DFT results

Q: What does rVV10 give for substitutional gallium on the lead site in beta-plumbous oxide (substituted fraction x = 1/16)?
A: The net spin magnetic moment per cell is 1 μB.